At the rev-vdW-DF2//r2SCAN+rVV10 level, the reaction [C2H5O]* + Hf(NEtMe)4 → NEtMe* + [C2H5O]Hf(NEtMe)3 (Hf(NEtMe)4 = tetrakis(ethylmethylamido)hafnium) at a full inhibitor layer of ethanol (bound by EtOH + OH* → C2H5O* + H2O; 5.9 per nm²), less one molecule per cell, on amorphous HfO2 with 6.7×10¹⁴ OH/cm² (1.19 nm² of surface per supercell) (remark: not checked against measurements; from a constrained structure, not a true saddle; one patch of a glass that a learned potential made) shows a transition-state energy referenced to the reactants at infinite separation of 1.31 eV.